{"compound": "CH3CNC dissociation into CH3C and CN on the Ni-terminated (100) surface of δ-Ni2Si (lattice axes b < a < c)", "method": "rev-vdW-DF2", "length of the breaking N-C bond in the transition state [Å]": 1.93, "TS imaginary mode frequency with a frozen slab (absolute value) [cm⁻¹]": 386, "transition-state net Bader charge of the adsorbate [e]": -1.19, "ΔE_ZPE‡ for the forward reaction [eV]": -0.05}
{"compound": "scission of surface-bound CH3NC(CH2)NCH into surface-bound CH3NCCH2 and HCN on Ru(10-11)", "method": "rev-vdW-DF2", "length of the breaking N-C bond in the transition state [Å]": 1.83, "TS imaginary mode frequency with a frozen slab (absolute value) [cm⁻¹]": 428, "transition-state net Bader charge of the adsorbate [e]": -1.13, "ΔE_ZPE‡ for the forward reaction [eV]": -0.09}